Computed values

We ran DFT-HSE06 on Ge3Si7 in Imm2 (+0.5% uniaxial strain parallel to [010]) and found that its lowest zone-center optical phonon frequency (negative if imaginary) is 85.04 cm-1.

We ran DFT-PBEsol on TiNbNi2Zn2 in P-3m1 and found that its lowest zone-center optical phonon frequency (negative if imaginary) is 104.8 cm-1.

When Sn4TiS4Se6 in P3m1 (at 4 GPa) is calculated with r²SCAN+D3(BJ), the lowest zone-center optical phonon frequency (negative if imaginary) is 20.16 cm-1.

We ran DFT-PBEsol on Hf3ZrN2 in Amm2 (in the unit cell of ZrTi3N2) and found that its lowest zone-center optical phonon frequency (negative if imaginary) is -43.08 cm-1.

We ran DFT-r2SCAN on SrRu2O6 in P-31m (+0.8% (10-10) biaxial strain) and found that its lowest zone-center optical phonon frequency (negative if imaginary) is 105.8 cm-1.

We ran BEEF-vdW on Y2ScInN4 in P4/mmm (-1.5% biaxial strain in the (001) plane, other dimensions held) and found that its lowest zone-center optical phonon frequency (negative if imaginary) is -187.9 cm-1.

When KRhS2 in R-3m is calculated with PET-MAD-S 1.6 (machine-learned potential), the lowest zone-center optical phonon frequency (negative if imaginary) is 123.1 cm-1, the lattice thermal conductivity (κ_xx + κ_yy + κ_zz)/3 at room temperature is 11.62 W m⁻¹ K⁻¹, the lattice thermal conductivity perpendicular to the c axis at room temperature is 14.97 W m⁻¹ K⁻¹, the lattice contribution to the c-axis thermal conductivity at room temperature is 4.910 W m⁻¹ K⁻¹ and the average κ_L at room temperature (isotopically pure) is 11.72 W m⁻¹ K⁻¹.

We ran rVV10 on pyrophyllite dehydroxylate (Al2Si4O11) (+2.25% (001) biaxial strain) and found that its lowest zone-center optical phonon frequency (negative if imaginary) is 90.81 cm-1.

When CaSiO3 in P2_12_12_1 is calculated with DFT-PBEsol, the lowest zone-center optical phonon frequency (negative if imaginary) is 66.60 cm-1, the direction-averaged optical dielectric constant is 2.893 and the n_∞ (orientational average) is 1.701. Experimentally, CaSiO3 (phase not stated) has a refractive index of 1.62.

We ran BEEF-vdW on Ti2Co in I4/mcm (in the unit cell of Zr2Co) and found that its lowest zone-center optical phonon frequency (negative if imaginary) is -50.87 cm-1.

We ran DFT-PBEsol on CdSnZn2Te4 in I-4 (-0.75% uniaxial strain parallel to [001]) and found that its lowest zone-center optical phonon frequency (negative if imaginary) is 25.38 cm-1.

When SrPd2SiP in I4mm is calculated with HSE12, the lowest zone-center optical phonon frequency (negative if imaginary) is 94.40 cm-1.

We ran MACE-MPA-0+D3(BJ) (machine-learned potential) on Zn2Ge2P2SbAs in P1 and found that its lowest zone-center optical phonon frequency (negative if imaginary) is 67.44 cm-1.

When TiAg in Pmma (+2.4% biaxial strain in the (010) plane) is calculated with DFT-PBEsol, the lowest zone-center optical phonon frequency (negative if imaginary) is 83.85 cm-1.

When La2Fe2Al2C in C2/m (-0.8% (001) biaxial strain) is calculated with SevenNet-l3i5 (machine-learned potential), the lowest zone-center optical phonon frequency (negative if imaginary) is 94.23 cm-1.

When MgAg2TiSe4 in I-4 (+2.25% shear strain between [110] and [001]) is calculated with DFT-PBEsol, the lowest zone-center optical phonon frequency (negative if imaginary) is 22.85 cm-1, the direction-averaged optical dielectric constant is 8.855 and the n_∞ (orientational average) is 2.976.

When MgZr3 in I4/mmm is calculated with DFT-PBEsol, the lowest zone-center optical phonon frequency (negative if imaginary) is 109.7 cm-1, the basal-plane resistivity due to electron-phonon scattering at room temperature is 49.07 μΩ-cm, the phonon-limited resistivity along the c axis at room temperature is 55.88 μΩ-cm, the EPC constant λ is 0.272 and the electronic MFP λ_e (T = 300 K) is 5.071 nm.

When NbPO5 in P4/nmm (+1.6% biaxial strain in the (100) plane, other dimensions held) is calculated with SevenNet-0+D3(BJ) (machine-learned potential), the lowest zone-center optical phonon frequency (negative if imaginary) is 47.78 cm-1.

When Zr2WN3 in Immm is calculated with MACE-MPA-0 (machine-learned potential), the lowest zone-center optical phonon frequency (negative if imaginary) is -78.32 cm-1.

When CuAl4GaO8 in R3m is calculated with DFT-PBEsol, the lowest zone-center optical phonon frequency (negative if imaginary) is 119.1 cm-1.

When FeMg2 in Cmcm is calculated with DFT-PBEsol, the lowest zone-center optical phonon frequency (negative if imaginary) is 28.00 cm-1.

We ran DFT-r2SCAN on Ge3N2O3 in Cmcm (in the unit cell of Ti3N2O3) and found that its lowest zone-center optical phonon frequency (negative if imaginary) is -66.64 cm-1, its direction-averaged optical dielectric constant is 5.248 and its n_∞ (orientational average) is 2.291.

We ran DFT-PBEsol on Mg2Ag6B in Fm-3m and found that its lowest zone-center optical phonon frequency (negative if imaginary) is 65.64 cm-1, its EPC constant λ is 0.422 and its electronic MFP λ_e (T = 300 K) is 9.438 nm.

We ran HISS on GdCuMnGe2 in I-4m2 and found that its lowest zone-center optical phonon frequency (negative if imaginary) is 89.09 cm-1.

We ran DFT-r2SCAN on BaGeAs2O8 in C2/m and found that its lowest zone-center optical phonon frequency (negative if imaginary) is 66.09 cm-1, its direction-averaged optical dielectric constant is 3.114 and its n_∞ (orientational average) is 1.764.

When Zn5S2Se2Te in R3m (+3% (10-10) biaxial strain) is calculated with Stillinger-Weber (force field), the lowest zone-center optical phonon frequency (negative if imaginary) is 45.57 cm-1.

When RhSn2 in I4/mcm (+2% biaxial strain parallel to (001), zero out-of-plane strain) is calculated with HISS, the lowest zone-center optical phonon frequency (negative if imaginary) is 83.95 cm-1.

We ran PET-OMat-S (machine-learned potential) on Ge3Si3C2 in Cm and found that its lowest zone-center optical phonon frequency (negative if imaginary) is 95.54 cm-1.

We ran r²SCAN+rVV10 on MoV2S6 in R-3 (+0.8% uniaxial strain along [11-20]) and found that its lowest zone-center optical phonon frequency (negative if imaginary) is -48.57 cm-1.

We ran PET-OMat-S (machine-learned potential) on Hf2Cr3Mn in R-3m (+3.6% uniaxial strain along [11-20]) and found that its lowest zone-center optical phonon frequency (negative if imaginary) is 151.0 cm-1.

When Zn6S3Se2Te in P3m1 (+1.5% biaxial strain parallel to (0001), zero out-of-plane strain) is calculated with Stillinger-Weber (force field), the lowest zone-center optical phonon frequency (negative if imaginary) is 36.03 cm-1.

When YAu2Si2 in I4/mmm is calculated with DFT (LDA), the lowest zone-center optical phonon frequency (negative if imaginary) is 59.48 cm-1.